Calculated properties

crystal, space group, case, method, remark, result
CrMoTe₄, P1, -, r2SCAN+rVV10, -, formation enthalpy -0.24 eV atom⁻¹
La3Co2B2N3, I4/mmm, "(110) surface, ending in 2 Co over La3B2N3", r2SCAN meta-GGA, -, workfunction 2.92 eV
MgGeSb₂, I4̄2d, "Mg-on-Ge antisite defect (Mg_Ge), growth conditions most conducive to defect formation", r2SCAN+rVV10 with HSE06 band edges, further charges may be stable, formation energy for E_F in the middle of the band gap 0.75 eV
TmAcWO₆, P312, "substitutional Zr impurity at the Tm site (Zr_Tm), growth conditions most conducive to defect formation", r2SCAN with HSE06 band edges, further charges may be stable, "defect formation energy ΔH_D,q (q = +1, E_F = E_V) -3.39 eV; defect formation energy ΔH_D,q (q = 0, E_F = E_V) 0.22 eV; defect formation energy ΔH_D,q (q = -1, E_F = E_V) 5.02 eV"
LaY7O12, I212121, "neutral O vacancy, site 8d at 0.15 0.37 0.1, O-rich", r2SCAN meta-GGA, -, E_f (unrelaxed) 7.08 eV; ΔM_net 0.0 Bohr magnetons
wurtzite AlN, P6₃mc, Ge-vacancy pair (Ge_Al–V_Al), HSE06 hybrid DFT, shallow levels aren't counted, maximum stable charge 2 e; lowest stable net charge -2 e
SrZr6O2F22, P63mc, "F vacancy, site 2a at 0 0 0.31", r2SCAN with HSE06 band edges, "The perfect crystal gains by a distortion that a defect or a carrier set off in another calculation, so it is probably unstable at 0 K, and these numbers are for the undistorted form; Its formation energy is below zero at every Fermi level, so either the crystal takes up this defect in bulk, or a competing phase that would limit it isn't listed", (0/+1) donor level above the valence band 5.53 eV; (0/+1) donor level below the conduction band 1.25 eV
La₂CuS₄(001), P2₁/c, "outermost layer S, subsurface La", r2SCAN meta-GGA, -, E_surf 0.77 J m⁻²
monoclinic AlNbO₄, -, substitutional W impurity at the Nb site (W_Nb), HSE06 hybrid DFT, further charges may be stable, (0/+1) donor level above the valence band 3.96 eV; (0/+1) donor level below the conduction band 1.15 eV
ordered In₀.₅Ga₁.₅O₃, Cm, hole self-trapping, r2SCAN meta-GGA, "The perfect crystal gains by a distortion that a defect or a carrier set off in another calculation, so it is probably unstable at 0 K, and these numbers are for the undistorted form", stabilisation energy of the self-trapped state 0.82 eV; energy level above the valence band maximum 2.04 eV; distortion energy E_dist 1.22 eV; activation energy for hopping 0.37 eV
Sc₃C₄(100), P4/mnc, "outermost layer C (out of ScC₃), subsurface 2 Sc, ScC₂ (out of ScC₃) and 2 C", r2SCAN meta-GGA, -, E_surf 1.50 J m⁻²
Tb₇RhI₁₂, R3̄, "substitutional Se impurity at the I site (Se_I), 18f position, fractional coordinates 0.05, 0.18, 0.84, synthesis conditions most favouring the defect", r2SCAN+rVV10 with HSE06 band edges, further charges may be stable, formation energy for E_F in the middle of the band gap 0.83 eV